Computed values

| compound | space group | method | formation enthalpy [eV/atom] |
|---|---|---|---|
| Sr2Ca4SeTe5 | #12 | HSE06 | -1.91 |
| Hf3TiIn2Al2 | #107 | r²SCAN | -0.34 |